We ran r2SCAN+rVV10 on CsZnCrTe₃ (space group #11) and found that its electron DOS effective mass is 0.39 m_0, its effective density of states for electrons at T = 300 K is 6.1e+18 per cm³, its spacing of the two lowest conduction bands in the spin channel of the CBM is 0.34 eV, its opposite-spin CB edge relative to the overall CB minimum is 0.99 eV, its hole effective mass mp* is 0.71 m_0 and its hole density-of-states effective mass is 0.68 m_0.

When LiBeP (space group P4/nmm) is calculated with r2SCAN, the electron DOS effective mass is 0.43 m_0, the effective density of states for electrons at T = 300 K is 7.2e+18 per cm³, the energy separation to the next conduction band is 1.18 eV, the hole effective mass mp* is 0.39 m_0, the hole density-of-states effective mass is 2.2 m_0 and the NV (300 K) is 8e+19 per cm³.

We ran r2SCAN on AgCuF3 (space group P63/mmc) and found that its electron DOS effective mass is 2.8 m_0, its effective density of states for electrons at T = 300 K is 1.2e+20 per cm³, its spacing of the two lowest conduction bands in the spin channel of the CBM is 0.00 eV, its hole effective mass mp* is 7.6 m_0, its hole density-of-states effective mass is 15 m_0 and its NV (300 K) is 1.5e+21 per cm³.

We ran r2SCAN+U+rVV10 on CdMn₃I₈ (space group #166) and found that its electron DOS effective mass is 0.41 m_0, its effective density of states for electrons at T = 300 K is 6.6e+18 per cm³, its spacing of the two lowest conduction bands in the spin channel of the CBM is 0.39 eV, its hole effective mass mp* is 2.0 m_0, its hole density-of-states effective mass is 5.2 m_0 and its NV (300 K) is 3e+20 per cm³.

When Rb2Ag2PaTe4 (space group C2/m) is calculated with r2SCAN+rVV10, the electron DOS effective mass is 7.8 m_0, the effective density of states for electrons at T = 300 K is 5.5e+20 per cm³, the spacing of the two lowest conduction bands in the spin channel of the CBM is 0.08 eV, the hole density-of-states effective mass is 20 m_0, the NV (300 K) is 2.3e+21 per cm³ and the ΔE to next VB (same spin) is 0.30 eV.

We ran r2SCAN on aluminum niobate (AlNbO₄) (space group #12) and found that its electron DOS effective mass is 1.8 m_0, its effective density of states for electrons at T = 300 K is 6.3e+19 per cm³, its energy separation to the next conduction band is 0.01 eV, its hole effective mass mp* is 9.4 m_0, its hole density-of-states effective mass is 5.1 m_0 and its NV (300 K) is 2.9e+20 per cm³.

We ran r2SCAN+rVV10 on C₂₂H₃₀N₁₂O₈Zn (space group #2) and found that its electron DOS effective mass is 9.4 m_0, its effective density of states for electrons at T = 300 K is 7.3e+20 per cm³, its energy separation to the next conduction band is 0.00 eV, its hole effective mass mp* is 17 m_0, its hole density-of-states effective mass is 10 m_0 and its NV (300 K) is 8.5e+20 per cm³.

When βI-lithium cobalt silicate is calculated with r2SCAN+U, the electron DOS effective mass is 17 m_0, the effective density of states for electrons at T = 300 K is 1.8e+21 per cm³, the spacing of the two lowest conduction bands in the spin channel of the CBM is 0.00 eV, the hole density-of-states effective mass is 22 m_0, the NV (300 K) is 2.6e+21 per cm³ and the ΔE to next VB (same spin) is 0.00 eV.

We ran r2SCAN on Sr₂SnS₃F₂ (space group #62) and found that its electron DOS effective mass is 0.82 m_0, its effective density of states for electrons at T = 300 K is 1.9e+19 per cm³, its energy separation to the next conduction band is 0.00 eV, its hole effective mass mp* is 2.0 m_0, its hole density-of-states effective mass is 3.1 m_0 and its NV (300 K) is 1.4e+20 per cm³.

When Cs₂Te₂ (space group #55) is calculated with r2SCAN+rVV10, the electron DOS effective mass is 2.3 m_0, the effective density of states for electrons at T = 300 K is 8.8e+19 per cm³, the energy separation to the next conduction band is 0.05 eV, the hole effective mass mp* is 0.80 m_0, the hole density-of-states effective mass is 0.99 m_0 and the NV (300 K) is 2.5e+19 per cm³.

We ran r2SCAN+U on Ni3B7O13Cl (space group F-43c) and found that its electron DOS effective mass is 41 m_0, its effective density of states for electrons at T = 300 K is 6.5e+21 per cm³, its spacing of the two lowest conduction bands in the spin channel of the CBM is 0.00 eV, its hole effective mass mp* is 9.8 m_0, its hole density-of-states effective mass is 14 m_0 and its NV (300 K) is 1.4e+21 per cm³.

We ran r2SCAN on BaCaCoN2 (space group C2/m) and found that its electron DOS effective mass is 2.0 m_0, its effective density of states for electrons at T = 300 K is 7.3e+19 per cm³, its spacing of the two lowest conduction bands in the spin channel of the CBM is 0.45 eV, its hole effective mass mp* is 3.8 m_0, its hole density-of-states effective mass is 3.7 m_0 and its NV (300 K) is 1.8e+20 per cm³.

When NbClF₈ (space group #54) is calculated with r2SCAN+rVV10, the electron DOS effective mass is 6.6 m_0, the effective density of states for electrons at T = 300 K is 4.3e+20 per cm³, the energy separation to the next conduction band is 0.00 eV, the hole effective mass mp* is 25 m_0, the hole density-of-states effective mass is 17 m_0 and the NV (300 K) is 1.8e+21 per cm³.

When trilithium heptaphosphide (Li₃P₇) (space group #19) is calculated with r2SCAN, the electron DOS effective mass is 2.6 m_0, the effective density of states for electrons at T = 300 K is 1e+20 per cm³, the energy separation to the next conduction band is 0.00 eV, the hole effective mass mp* is 1.8 m_0, the hole density-of-states effective mass is 2.0 m_0 and the NV (300 K) is 7e+19 per cm³.

When C₁₀H₁₈Cl₄CuN₄ (space group #2) is calculated with r2SCAN+rVV10, the electron DOS effective mass is 8.7 m_0, the effective density of states for electrons at T = 300 K is 6.4e+20 per cm³, the spacing of the two lowest conduction bands in the spin channel of the CBM is 0.02 eV, the opposite-spin CB edge relative to the overall CB minimum is 3.38 eV, the hole density-of-states effective mass is 16 m_0 and the NV (300 K) is 1.6e+21 per cm³.

When Rb₂LiSb (space group #63) is calculated with r2SCAN+rVV10, the electron DOS effective mass is 0.20 m_0, the effective density of states for electrons at T = 300 K is 2.2e+18 per cm³, the energy separation to the next conduction band is 0.44 eV, the hole effective mass mp* is 3.5 m_0, the hole density-of-states effective mass is 9.9 m_0 and the NV (300 K) is 7.8e+20 per cm³.

When MgNiTi₂O₆ (space group #146) is calculated with r2SCAN+U, the electron DOS effective mass is 14 m_0, the effective density of states for electrons at T = 300 K is 1.3e+21 per cm³, the spacing of the two lowest conduction bands in the spin channel of the CBM is 0.03 eV, the hole effective mass mp* is 8.8 m_0, the hole density-of-states effective mass is 18 m_0 and the NV (300 K) is 1.8e+21 per cm³.

When UMoO₄ (space group #65) is calculated with r2SCAN+U, the electron DOS effective mass is 3.6 m_0, the effective density of states for electrons at T = 300 K is 1.7e+20 per cm³, the spacing of the two lowest conduction bands in the spin channel of the CBM is 0.57 eV, the opposite-spin CB edge relative to the overall CB minimum is 0.69 eV, the hole effective mass mp* is 1.7 m_0 and the hole density-of-states effective mass is 1.2 m_0.

We ran r2SCAN on Li₄MgSeO₆ (space group #5) and found that its electron DOS effective mass is 0.78 m_0, its effective density of states for electrons at T = 300 K is 1.7e+19 per cm³, its energy separation to the next conduction band is 4.21 eV, its hole effective mass mp* is 2.3 m_0, its hole density-of-states effective mass is 3.1 m_0 and its NV (300 K) is 1.4e+20 per cm³.

When BiMnO(PO₄) (space group #14) is calculated with r2SCAN+U, the electron DOS effective mass is 1.5 m_0, the effective density of states for electrons at T = 300 K is 4.4e+19 per cm³, the spacing of the two lowest conduction bands in the spin channel of the CBM is 0.02 eV, the hole density-of-states effective mass is 24 m_0, the NV (300 K) is 2.9e+21 per cm³ and the ΔE to next VB (same spin) is 0.00 eV.

When CaMg₁₄ZnO₁₆ (space group #47) is calculated with r2SCAN, the electron DOS effective mass is 0.37 m_0, the effective density of states for electrons at T = 300 K is 5.6e+18 per cm³, the energy separation to the next conduction band is 2.20 eV, the hole effective mass mp* is 1.3 m_0, the hole density-of-states effective mass is 2.6 m_0 and the NV (300 K) is 1.1e+20 per cm³.

When Tl₃Ge₂Br₂Cl₅ (space group #139) is calculated with r2SCAN+rVV10, the electron DOS effective mass is 1.1 m_0, the effective density of states for electrons at T = 300 K is 2.8e+19 per cm³, the energy separation to the next conduction band is 0.00 eV, the hole effective mass mp* is 0.19 m_0, the hole density-of-states effective mass is 0.49 m_0 and the NV (300 K) is 8.6e+18 per cm³.

When yttrium oxytungstate (Y₂WO₆) (space group #136) is calculated with r2SCAN, the electron DOS effective mass is 2.5 m_0, the effective density of states for electrons at T = 300 K is 9.9e+19 per cm³, the energy separation to the next conduction band is 0.19 eV, the hole effective mass mp* is 2.5 m_0, the hole density-of-states effective mass is 2.5 m_0 and the NV (300 K) is 9.7e+19 per cm³.

We ran r2SCAN+U+rVV10 on Cs₂TlTiCl₆ (space group #2) and found that its electron DOS effective mass is 3.0 m_0, its effective density of states for electrons at T = 300 K is 1.3e+20 per cm³, its spacing of the two lowest conduction bands in the spin channel of the CBM is 0.05 eV, its opposite-spin CB edge relative to the overall CB minimum is 0.64 eV, its hole effective mass mp* is 9.3 m_0 and its hole density-of-states effective mass is 3.9 m_0.